Simulation summary

formula, symmetry, theory, result
CoCrWO6, P42nm, r2SCAN+U, 2p-projected electron count per O site in the occupied bands 4.9; barycentre of the filled part of the O 2p band referenced to the valence band edge Ev -3.85 eV
LaI3, Cmcm, r2SCAN+rVV10, mean La Bader volume 22.6 Å^3; mean I Bader volume 44.5 Å^3